Calculated properties

HISS gives regular germanium-germanium bond near the interface of GeO<sub>2</sub> on Ge(001) (1.1 Å into the Ge from interface 1, at a site bonded to 3 Ge + 1 O) (remark: one site in one model; shallow levels aren't counted) a thermodynamically stable charge state across the entire band gap of Ge of 0.00 e.